formula & space group & case & method & remark & HSE06 barrier height min(Φe, Φh) from SiC (cubic) [eV] \\
\hline
CaGaMgO6Ta & Pc & (0 1 0) surface plane, against: SiC & band alignment (HSE06, as a correction to r²SCAN) & about 0.5 eV less on a face of like energy & 1.35 \\